NbTaN<sub>2</sub> (P-6m2, #187), (11-20) face, 4.4 Å film | DFT-LDA (remark: doubtful: it includes the strain energy of another functional's geometry) | surface formation energy: 3.81 J/m2
MoWSi<sub>4</sub> (C2/m, #12), (100) face, 11.7 Å film | DFT (PBE) | calculated bandgap energy: 0.00 eV